Computed values

Formula & Space group & System & Method & Remark & Result \\
\hline
bare Ru(0001) slab & - & RuO4 adsorbed on a full inhibitor layer of ethanethiol (bound by EtSH → C2H5S* + ½ H2; 6.3 per nm²), 1.57 nm² cell & rev-vdW-DF2//r²SCAN+rVV10 & not checked against measurements; it binds more strongly between the inhibitors; the adsorbed precursor is ionized, so this holds only at about one per cell & non-dissociative adsorption energy (negative if bound) -1.04 eV \\
bare Cu(111) slab & - & tetrakis(tert-butoxo)hafnium adsorbed on a full inhibitor layer of butanethiol (bound by BuSH → C4H9S* + ½ H2; 6.1 per nm²), less one molecule per cell,, 1.48 nm² cell & rev-vdW-DF2//r²SCAN+rVV10 & not checked against measurements & non-dissociative adsorption energy (negative if bound) -0.74 eV \\
As2Se3 & C2/m & Ru substituting for As, on the 4i site with 6 Se neighbours at a mean 2.68 Å & r²SCAN+rVV10 with HSE06 band edges & less sure for a partly filled d or f shell; this method missed its lab check & (+/0) donor level above the valence band 0.26 eV; (+/0) donor level below the conduction band 0.80 eV; (0/-) acceptor level above the valence band 0.65 eV; (0/-) acceptor level below the conduction band 0.41 eV \\
rutile TiO2–ZrO2 with (100) superlattice ordering & - & 5 and 1 cation planes in turn, stress-free, space group P2, the ideal rutile cell's axes & PBEsol on r²SCAN+rVV10 geometries & this method missed its lab check; the rutile cell can't hold a distortion that may lower it & high-frequency dielectric constant along a 6.93; high-frequency dielectric constant along b 6.99; c-axis electronic dielectric constant 8.01 \\